BaZr2SnO6 (R3m) by r2SCAN+rVV10 → calculated bandgap 3.2 eV
Ba3Zr2S7 (I4/mmm) by derived from perturbation theory for the dielectric response (r2SCAN) → largest principal refractive index 2.70, largest principal Born effective charge of Zr 7.72 e
tetragonal lanthanum oxide chloride by DFT-r2SCAN → net magnetization 0.0 μB/atom
1H-CaAlSi (P-6m2) by phonons alone in r2SCAN, at 300 K → electronic mean free path ℓ at T = 300 K calculated with r²SCAN 4.2 nm
K2PdH2 (Fdd2) by r2SCAN with spin-orbit coupling → VB-edge spin splitting Δv from r2SCAN 0.000 meV, r²SCAN spin-splitting energy ΔE at the CBM 0.000 meV, valley splitting at the valence band maximum (r2SCAN) 0.000 meV
CuNbOF4 (C2) by DFT-r2SCAN → net magnetization 0.0 μB/atom
KPd2As2 (C2/m) by r2SCAN+rVV10 → V/N 23 Å3/atom
LaIrC (P42/mmc) by DFT-r2SCAN → formation energy from the elements -0.6 eV per atom